crystal  system  theory  remark  initial-state contribution to the O 1s binding energy shift from the average over O atoms in the defect-free film [eV]  O 1s binding energy shift without final-state effects, relative to the same atom in the absence of the defect [eV]
amorphous InGaZnO4  O atom (bonded to 1 In and 2 Ga; 2.67 Å from the defect) at an O vacancy (charge 0; the missing O was bonded to 1 In, 1 Ga and 1 Zn; nearest metals Zn at 1.7 Å, Ga at 1.7 Å, In at 2.5 Å, Ga at 2.6 Å and In at 2.9 Å)  r2SCAN  not checked against measurements; a learned potential made the glass; includes a lasting rearrangement of the glass; with the core hole its sign may differ  0.29  0.49